Calculated properties

Ti24Ge5N21 in P-3m1 was studied in PBEsol, where its formation energy equals -1.7 eV per atom.
Hf3Hg2N2 in R-3m was studied in r²SCANh, where its formation energy equals -1.1 eV per atom.
Na5Ta12N20 in C2/m was studied in r2SCAN, where its formation energy equals -1.1 eV per atom.
Within r²SCAN+rVV10, EuGe15SiTe31 in P1 is found to have a formation energy of -0.1 eV per atom.
Within r2SCAN, Ta18Nb8HgBi4 in P4/mmm is found to have a formation energy of 0.0 eV per atom.
When Al2SiO5 (Pnnm) is measured, the formation enthalpy is -2590.3 kJ/mol, or -3.3558 eV/atom (andalusite, 298 K). Within HSE06, Al2SiO5 in Pnnm is found to have a formation energy of -3.1 eV per atom.
Zr2Al3Si in P63/mmc was studied in r2SCAN, where its formation energy equals -0.5 eV per atom.
GdAlTi15Ge15O48 in R3 was studied in r²SCAN+U+rVV10, where its formation energy equals -2.5 eV per atom.